Computed values

When a freestanding sheet of BiSbSe2Te (uniaxially strained by +1% along a shortest lattice vector) is calculated with DFT-HSE06 (remark: doubtful), the IP is 5.96 eV.